Within r²SCAN with spin–orbit coupling, Rh2SrGe2 (space group I4/mmm) (crystal structure from r2SCAN) is found to have a ballistic conductance per unit area across the (001) plane of 0.396 ×10¹⁵ S/m², a ballistic conductance per unit area across the (100) plane of 0.320 ×10¹⁵ S/m², a ballistic conductance per unit area across the (110) plane of 0.319 ×10¹⁵ S/m², a ballistic conductance per unit area across the (101) plane of 0.346 ×10¹⁵ S/m² and a ballistic conductance per unit area across the (111) plane of 0.327 ×10¹⁵ S/m².